We ran B3LYP-D4/C-PCM on TS2 for the aqueous H₂O₂ oxidation of the Si-Ge bond in the Si(GeH₃)(OH)₂-GeH₃ cluster model of SiGe (2 further explicit waters, etchant at 1 mol/L, multistep oxidation; at this point: Ge-O forms, Si-Ge breaks, O-O breaks and H transfer) and found that its Si–Ge(leaving group) distance is 2.526 Å and its imaginary frequency magnitude is 425 cm⁻¹.

We ran PBEsol on a vacant Si site on the Si-terminated (101̄1) facet of NbSi₂ in the C40 structure (top atoms rearranged into the most stable geometry found in the bulk-terminated surface cell) (remark: the same calculation in r2SCAN missed its lab check on pure metals' adatoms; a lower path may exist; this form of the face wouldn't be stable in equilibrium) and found that its migration energy Em for motion along [010] is 1.11 eV, its Ea of diffusion ∥ [010], formation energy included, stoichiometric crystal at 300 °C is 1.45 eV, its saddle-point energy for migration along [010] relative to the path's lowest metastable state is 1.11 eV, its transition state energy ETS along [010] with the unreconstructed defect as the energy zero is 1.08 eV, its migration energy perpendicular to [010] is 1.20 eV and its diffusion activation energy Q = E_f + Em across [010], stoichiometric crystal at 300 °C is 1.55 eV.

We ran LAK on r²SCAN geometries on an O atom (bonded to 3 In; 2.60 Å from the defect) at an O vacancy (charge +2; the missing O was bonded to 1 In and 2 Ga; nearest metals Ga at 2.1 Å, Ga at 2.2 Å, In at 2.8 Å, In at 3.4 Å and In at 3.5 Å) in amorphous oxide with a metal composition of In:Ga:Zn = 3:1:1 (remark: such values missed their lab check; a learned potential made the glass) and found that its ¹⁷O quadrupolar coupling constant C_Q is 4.29 MHz.

We ran optB88-vdW//rev-vdW-DF2 on the reaction Al(CH3)3* → Al(CH3)2* + CH3* on Al-terminated θ-CuAl2(001) precovered with 3.8 (Cp) per nm² (lateral cell area: 1.83 nm²) (remark: the same calculation in rev-vdW-DF2 missed its lab check on clean surfaces' barriers; the surface itself rearranges; the barrier may be far too high, as the path may not begin at the reactant's lowest pose; the layer rearranges into a higher form than its reference, and a lower one may exist; the search may have missed a lower arrangement of the layer) and found that its activation energy from the adsorbed reactant is 1.66 eV.